glassy InGaZnO₄, In atom (bonded to 5 O at 2.05 to 2.25 Å), pristine, quenched model 5 by r2SCAN with semicore states (remark: such values missed their lab check, which had only other elements; a learned potential made the glass) -> ¹¹⁵In C_Q -181 MHz